crystal & symmetry & system & functional & remark & substitution energy [eV] \\
\hline
PtCu3 & Pm-3m & Er substituting for Pt, 1 in 8 & BEEF-vdW & doubtful: it includes the strain energy of another functional's geometry & 0.78 \\
ScBi3Sb2Te9 & P3m1 & Sn substituting for Bi (site 3 of 3), 1 in 9 & r2SCAN+rVV10 & - & 0.13 \\
Ge4Sb4S5Te5 & P1 & Cl substituting for S (site 4 of 5), 1 in 10 & SOGGA & doubtful: it includes the strain energy of another functional's geometry & 0.01 \\
Al$_3$Sc$_4$N$_7$ & C2/m & zinc at the aluminum position (Zn$_\text{Al}$) (site 1 of 2), 1/9 substitution & PBEsol & - & 3.74 \\